We ran HSE06 on r²SCAN geometries on an O atom (bonded to 2 Ga and 1 Zn; 2.99 Å from the defect) at an O vacancy (charge 0; the missing O was bonded to 2 In and 2 Zn; nearest metals In at 1.7 Å, Zn at 1.9 Å, In at 2.1 Å, Zn at 2.1 Å and Ga at 3.4 Å) in amorphous InGaZnO4 of low density (5.24 g/cm³) (remark: such values missed their lab check; a learned potential made the glass) and found that its nuclear quadrupole coupling constant C_Q of ¹⁷O is 4.10 MHz.